{"formula": "HfZnAs2", "sg": "No. 122", "xc": "RPBE", "E_ad of H using RPBE [eV]": -0.48}
{"formula": "Ni9Pt7", "sg": "No. 166", "case": "(0001) surface plane", "xc": "RPBE", "E_ad of H using RPBE [eV]": -0.49, "ΔE_OH* (RPBE) [eV]": -0.04, "ΔE(*H) − ΔE(*OH) (GGA-RPBE) [eV]": -0.45}